Calculations on a neutral P vacancy in NaAlPH (P63mc) (72-atom cell) with r2SCAN+D3(BJ) (remark: doubtful) yield a net spin magnetization integrated over the cell of 0.500 μB and a maximum site-projected spin moment of 0.014 μB.
With HSE06, we obtain for sulfur replacing oxygen (S<sub>O</sub>) (next to 2 Hf and 1 W) in Hf<sub>2</sub>WTiO<sub>8</sub> (#5) (1 in 24) a net spin magnetization integrated over the cell of 6 μB.
Calculations on Ba substituting for K (site 1 of 2) in K2ScTlCl6 (R3) (1 in 8) with LDA yield a net spin magnetization integrated over the cell of 1 μB and a maximum site-projected spin moment of 0.170 μB.
With PBEsol, we obtain for Nb substituting for Hf in half-Heusler HfIrSb (F-43m) (1 in 16) (remark: doubtful: the moment doesn't fit the electron count, so bands are partly filled on this k-mesh) a net spin magnetization integrated over the cell of 0.778 μB and a maximum site-projected spin moment of 0.411 μB.
Calculations on potassium replacing barium (K<sub>Ba</sub>) in NaBa<sub>3</sub>RuO<sub>6</sub> (#167) (1 in 12) with r2SCAN (remark: not the ground state) yield a net spin magnetization integrated over the cell of 11 μB and a maximum site-projected spin moment of 1.637 μB.
Calculations on a neutral oxygen monovacancy (V<sub>O</sub>) (10-fold site) in SrPuO<sub>4</sub> (#166) (24-atom cell) with HSE06 yield a net spin magnetization integrated over the cell of 10 μB and a maximum site-projected spin moment of 2.674 μB.
With r2SCAN, we obtain for silver replacing vanadium (Ag<sub>V</sub>) in dreyerite (BVO) (1 in 6) (remark: doubtful: the moment doesn't fit the electron count, so bands are partly filled on this k-mesh) a net spin magnetization integrated over the cell of 1.114 μB and a maximum site-projected spin moment of 0.324 μB.
Calculations on iridium replacing vanadium (Ir<sub>V</sub>) in α-copper(II) orthovanadate (#2) (1 in 4) with r2SCAN yield a net spin magnetization integrated over the cell of 5.968 μB and a maximum site-projected spin moment of 0.690 μB.
Calculations on a neutral niobium monovacancy (V<sub>Nb</sub>) in NbCoTe<sub>2</sub> (#156) (36-atom cell) with rVV10 (remark: doubtful: the moment doesn't fit the electron count, so bands are partly filled on this k-mesh) yield a net spin magnetization integrated over the cell of 2.245 μB and a maximum site-projected spin moment of 0.822 μB.
Calculations on iridium replacing hafnium (Ir<sub>Hf</sub>) in hafnon (hafnium silicate) (1 in 8) with TASK yield a net spin magnetization integrated over the cell of 0.996 μB and a maximum site-projected spin moment of 0.702 μB.
With r2SCAN, we obtain for iron replacing tin (Fe<sub>Sn</sub>) in rock-salt tin monoselenide (1 in 16) a net spin magnetization integrated over the cell of 4 μB and a maximum site-projected spin moment of 3.373 μB.
Calculations on a neutral oxygen monovacancy (V<sub>O</sub>) in PuO (#166) (28-atom cell) with HSE06 yield a net spin magnetization integrated over the cell of 0.001 μB and a maximum site-projected spin moment of 4.495 μB.
With optB88-vdW, we obtain for titanium replacing scandium (Ti<sub>Sc</sub>) in ScRhZn<sub>4</sub> (#216) (1 in 4) a net spin magnetization integrated over the cell of 1 μB and a maximum site-projected spin moment of 0.816 μB.
Calculations on the neutral hydrogen interstitial (H<sub>i</sub>) in ZrTiSnS<sub>6</sub> (#156) (36-atom cell) with HSE06+D3(BJ) (remark: doubtful) yield a net spin magnetization integrated over the cell of 0.500 μB and a maximum site-projected spin moment of 0.093 μB.
Calculations on copper replacing magnesium (Cu<sub>Mg</sub>) in MgAlNO (#29) (1 in 8) with PBEsol+SOC yield a net spin magnetization integrated over the cell of 0.996 μB, a maximum site-projected spin moment of 0.499 μB and a maximum absolute local orbital moment of 0.148 μB.
Calculations on a neutral As vacancy (site 1 of 2) in Al2AsSb (P3m1) (32-atom cell) with RS-DDH (remark: doubtful) yield a net spin magnetization integrated over the cell of 0.500 μB and a maximum site-projected spin moment of 0.037 μB.
With PBEsol, we obtain for a neutral scandium monovacancy (V<sub>Sc</sub>) (site 1 of 2) in YSc<sub>3</sub>In<sub>2</sub>N<sub>6</sub> (#10) (24-atom cell) (remark: doubtful) a net spin magnetization integrated over the cell of 0.154 μB and a maximum site-projected spin moment of 0.088 μB.
With LDA, we obtain for a neutral Al vacancy (site 3 of 3) in Ga2Al3As4Sb (Imm2) (30-atom cell) (remark: doubtful) a net spin magnetization integrated over the cell of 0.000 μB and a maximum site-projected spin moment of 0.000 μB.
Calculations on calcium replacing potassium (Ca<sub>K</sub>) (10-fold site) in K<sub>5</sub>PdO<sub>2</sub>Br (#123) (1 in 20) with PBEsol (remark: doubtful: the moment doesn't fit the electron count, so bands are partly filled on this k-mesh) yield a net spin magnetization integrated over the cell of 0.775 μB and a maximum site-projected spin moment of 0.011 μB.
With PBEsol, we obtain for a neutral tin monovacancy (V<sub>Sn</sub>) in MgGa<sub>2</sub>SnO<sub>6</sub> (#164) (40-atom cell) (remark: doubtful: the moment doesn't fit the electron count, so bands are partly filled on this k-mesh) a net spin magnetization integrated over the cell of 3.107 μB and a maximum site-projected spin moment of 0.432 μB.
With r2SCAN+rVV10, we obtain for a neutral tungsten monovacancy (V<sub>W</sub>) (site 3 of 4) in W<sub>2</sub>Se<sub>3</sub>Te (#156) (36-atom cell) (remark: doubtful: the moment doesn't fit the electron count, so bands are partly filled on this k-mesh) a net spin magnetization integrated over the cell of 0.610 μB and a maximum site-projected spin moment of 0.163 μB.
With r2SCAN+rVV10, we obtain for calcium replacing indium (Ca<sub>In</sub>) in indium germanate (#227) (1 in 8) a net spin magnetization integrated over the cell of 1 μB and a maximum site-projected spin moment of 0.072 μB.
With PBEsol, we obtain for a neutral carbon self-interstitial (C<sub>i</sub>) in nickel carbonate (#167) (40-atom cell) (remark: not the ground state; doubtful: the cell isn't fully relaxed) a net spin magnetization integrated over the cell of 14 μB and a maximum site-projected spin moment of 1.568 μB.
With r2SCAN, we obtain for Mn substituting for Zn in Zn2SiO4 (I-42d) (1 in 12) a net spin magnetization integrated over the cell of 5 μB and a maximum site-projected spin moment of 4.231 μB.